Within r²SCAN, Ru (Fm-3m) (in shear on (110) along [1-10], other stresses relaxed) is found to have a τ_true at shear strain γ = 1.4% of 1.78 GPa, a τ_true at shear strain γ = 3.5% of 4.41 GPa, a τ_true at shear strain γ = 7% of 9.27 GPa and a τ_true at shear strain γ = 10.5% of 14.5 GPa.
cubic indium arsenide (InAs) (No. 216) (in shear on (111) along [1-10], other stresses relaxed) was studied in PBEsol, where its τ_true at shear strain γ = 21% equals 3.38 GPa, its τ_true at shear strain γ = 24.5% equals 3.59 GPa, its τ_true at shear strain γ = 28% equals 3.67 GPa and its τ_true at shear strain γ = 31.5% equals 3.59 GPa.
Within r²SCAN, cubic silicon carbide (SiC) (No. 216) (in shear on (110) along [1-10], other stresses relaxed) is found to have a τ_true at shear strain γ = 42% of 42.5 GPa, a τ_true at shear strain γ = 45.5% of 44.0 GPa, a τ_true at shear strain γ = 49% of 45.2 GPa, a τ_true at shear strain γ = 52.5% of 44.4 GPa and a τ_true at shear strain γ = 56% of 39.6 GPa.
Within r²SCAN, CoFe (Pm-3m) (in shear on (110) along [001], other stresses relaxed) (remark: past the first instability in PBEsol) is found to have a τ_true at shear strain γ = 21% of 21.1 GPa, a τ_true at shear strain γ = 24.5% of 21.5 GPa, a τ_true at shear strain γ = 28% of 21.2 GPa and a τ_true at shear strain γ = 31.5% of 20.3 GPa.
Within PBEsol, cubic beryllium telluride (BeTe) (No. 216) (in shear on (111) along [-1-12], other stresses relaxed) is found to have a τ_true at shear strain γ = 21% of 8.35 GPa, a τ_true at shear strain γ = 24.5% of 9.55 GPa, a τ_true at shear strain γ = 28% of 10.5 GPa, a τ_true at shear strain γ = 31.5% of 11.0 GPa, a τ_true at shear strain γ = 32.4% of 11.0 GPa and a τ_true at shear strain γ = 33.2% of 11.0 GPa.
Within RPBE, BAs (F-43m) (in shear on (111) along [1-10], other stresses relaxed) is found to have a τ_true at shear strain γ = 21% of 18.0 GPa, a τ_true at shear strain γ = 24.5% of 19.3 GPa, a τ_true at shear strain γ = 28% of 20.0 GPa, a τ_true at shear strain γ = 29.8% of 20.0 GPa, a τ_true at shear strain γ = 31.5% of 20.0 GPa and a τ_true at shear strain γ = 35% of 19.4 GPa.
Within r²SCAN, CuZn (Pm-3m) (in shear on (112) along [-1-11], other stresses relaxed) (remark: so low a stress is rough, and there may be a later peak) is found to have a τ_true at shear strain γ = 6.6% of 0.57 GPa, a τ_true at shear strain γ = 7% of 0.50 GPa and a τ_true at shear strain γ = 10.5% of 0.29 GPa.
CuBe (Pm-3m) (in shear on (110) along [1-11], other stresses relaxed) was studied in RPBE, where its τ_true at shear strain γ = 31.5% equals 4.42 GPa.
tetragonal titanium aluminide (TiAl) (No. 123) (L10 structure, in shear on (001) along [100], other stresses relaxed) was studied in RPBE, where its τ_true at shear strain γ = 1.4% equals 1.50 GPa, its τ_true at shear strain γ = 3.5% equals 3.71 GPa, its τ_true at shear strain γ = 7% equals 7.22 GPa, its τ_true at shear strain γ = 10.5% equals 10.3 GPa, its τ_true at shear strain γ = 14% equals 12.7 GPa and its τ_true at shear strain γ = 17.5% equals 14.2 GPa.
Within RPBE, cubic purple plague (AuAl2) (No. 225) (fluorite-type structure, in shear on (111) along [11-2], other stresses relaxed) (remark: past the first instability in r2SCAN) is found to have a τ_true at shear strain γ = 21% of 7.12 GPa, a τ_true at shear strain γ = 24.5% of 7.29 GPa, a τ_true at shear strain γ = 28% of 7.19 GPa and a τ_true at shear strain γ = 31.5% of 6.33 GPa.
Within PBEsol, hexagonal osmium (Os) (No. 194) (in shear on (0001) along [1-100], other stresses relaxed) is found to have a τ_true at shear strain γ = 1.4% of 3.88 GPa, a τ_true at shear strain γ = 3.5% of 9.55 GPa, a τ_true at shear strain γ = 7% of 18.0 GPa, a τ_true at shear strain γ = 10.5% of 23.9 GPa, a τ_true at shear strain γ = 12.2% of 24.9 GPa and a τ_true at shear strain γ = 13.1% of 24.9 GPa.
tetragonal tin dioxide (SnO2) (No. 136) (rutile-type structure, in shear on (010) along [001], other stresses relaxed) was studied in RPBE, where its τ_true at shear strain γ = 21% equals 13.7 GPa, its τ_true at shear strain γ = 24.5% equals 15.0 GPa, its τ_true at shear strain γ = 28% equals 16.1 GPa, its τ_true at shear strain γ = 31.5% equals 16.9 GPa, its τ_true at shear strain γ = 35% equals 17.5 GPa and its τ_true at shear strain γ = 38.5% equals 17.7 GPa.